compound	space group	case	theory	result	experimental value
copper manganite (CuMn2O4)	P2_1/c, No. 14	-	r2SCAN+U	calculated density 5.35 g/cm^3; signed distance to the hull of all other phases (positive above) 20 meV/atom	CuMn2O4 (Fd-3m): density = 5270 kg/m³
CdIn2SnSb4	I-42m, No. 121	-	r2SCAN+rVV10	calculated density 5.70 g/cm^3; signed distance to the hull of all other phases (positive above) 0 meV/atom; atomisation energy per atom 2.79 eV/atom; density of states at the Fermi level 0.00 per eV per atom	-
MnCuBi	P4/nmm, No. 129	-	r2SCAN	calculated density 9.27 g/cm^3; signed distance to the hull of all other phases (positive above) 161 meV/atom; atomisation energy per atom 3.03 eV/atom; density of states at the Fermi level 0.31 per eV per atom	-
Ta2TcO7	I-4m2	-	r2SCAN	calculated density 7.09 g/cm^3; signed distance to the hull of all other phases (positive above) 68 meV/atom; atomisation energy per atom 6.80 eV/atom	-
InGeSi	P-3, No. 147	-	r2SCAN	calculated density 5.06 g/cm^3; atomisation energy per atom 3.61 eV/atom; density of states at the Fermi level 0.27 per eV per atom	-
CuCoAuSe3	P2_1/m, No. 11	-	r2SCAN+rVV10	calculated density 8.22 g/cm^3; signed distance to the hull of all other phases (positive above) 45 meV/atom; atomisation energy per atom 3.73 eV/atom; density of states at the Fermi level 0.16 per eV per atom	-
Ag2ZnSnS3	Ima2, No. 46	-	r2SCAN+rVV10	calculated density 5.61 g/cm^3; signed distance to the hull of all other phases (positive above) 55 meV/atom; atomisation energy per atom 3.41 eV/atom	-
TiTa2AgZnSn2Ge	Cm	-	r2SCAN	calculated density 9.72 g/cm^3; atomisation energy per atom 4.54 eV/atom; density of states at the Fermi level 0.426 per eV per atom	-
Pd4Si3	Pnma	no spin	r2SCAN	calculated density 8.07 g/cm^3; atomisation energy per atom 4.86 eV/atom; density of states at the Fermi level 0.234 per eV per atom	-
CaSiN2	I-42d	-	r2SCAN	calculated density 3.34 g/cm^3; signed distance to the hull of all other phases (positive above) 17 meV/atom; atomisation energy per atom 5.51 eV/atom	-
Sc2ReOs5B2	P4/mbm	-	r2SCAN	calculated density 15.37 g/cm^3; atomisation energy per atom 7.30 eV/atom; density of states at the Fermi level 0.525 per eV per atom	-
chalcopyrite copper gallium diselenide	-	-	r2SCAN+rVV10	calculated density 5.62 g/cm^3; signed distance to the hull of all other phases (positive above) -39 meV/atom; atomisation energy per atom 3.70 eV/atom	density = 5.56 g/cm³ (chalcopyrite), cohesive energy = 3.456 eV per atom (heat of atomization)
copper diphosphide (CuP2)	P2_1/c, No. 14	-	r2SCAN+rVV10	calculated density 4.39 g/cm^3; signed distance to the hull of all other phases (positive above) -27 meV/atom; atomisation energy per atom 3.91 eV/atom	density = 4.2 g/cm³
Zr3Co3Ge2As	P-62m	-	r2SCAN	calculated density 7.94 g/cm^3; signed distance to the hull of all other phases (positive above) 51 meV/atom; atomisation energy per atom 5.35 eV/atom; density of states at the Fermi level 0.42 per eV per atom	-
IrAsP	P2_1/c, No. 14	-	r2SCAN	calculated density 10.03 g/cm^3; signed distance to the hull of all other phases (positive above) -25 meV/atom; atomisation energy per atom 5.17 eV/atom	-
Ni3VO5	C2/m, No. 12	-	r2SCAN+U	calculated density 5.70 g/cm^3; signed distance to the hull of all other phases (positive above) 21 meV/atom	-
MoGa2B	P2/c, No. 13	-	r2SCAN	calculated density 7.00 g/cm^3; signed distance to the hull of all other phases (positive above) 41 meV/atom; atomisation energy per atom 4.61 eV/atom; density of states at the Fermi level 0.25 per eV per atom	-
Ba2BiCoO5	I4/mmm, No. 139	-	r2SCAN+U	calculated density 7.25 g/cm^3; signed distance to the hull of all other phases (positive above) 65 meV/atom	-
Cs2KAu3Bi2	P2_1/m, No. 11	-	r2SCAN	calculated density 7.11 g/cm^3; atomisation energy per atom 2.56 eV/atom	-
MnGeTeO6	P321, No. 150	-	r2SCAN+U+rVV10	calculated density 5.97 g/cm^3; signed distance to the hull of all other phases (positive above) 22 meV/atom	-
Al3C	P-3m1, No. 164	-	r2SCAN	calculated density 2.70 g/cm^3; signed distance to the hull of all other phases (positive above) 206 meV/atom; atomisation energy per atom 4.52 eV/atom; density of states at the Fermi level 0.22 per eV per atom	-
Mn3Ir8PtB4	R3m, No. 160	-	r2SCAN	calculated density 16.09 g/cm^3; signed distance to the hull of all other phases (positive above) 31 meV/atom; atomisation energy per atom 6.41 eV/atom; density of states at the Fermi level 0.37 per eV per atom	-
TaMn2GeC2	P6_3/mmc, No. 194	-	r2SCAN	calculated density 9.15 g/cm^3; signed distance to the hull of all other phases (positive above) 108 meV/atom; atomisation energy per atom 5.80 eV/atom; density of states at the Fermi level 0.28 per eV per atom	-
ZrTiMn2Ge2	Amm2, No. 38	-	r2SCAN	calculated density 6.71 g/cm^3; signed distance to the hull of all other phases (positive above) 13 meV/atom; atomisation energy per atom 4.73 eV/atom; density of states at the Fermi level 0.38 per eV per atom	-